Rh2S3 (Pbcn, no. 60) by r²SCAN -> formation energy -0.6 eV/atom; vs experiment: formation enthalpy -262.8 kJ/mol (298 K)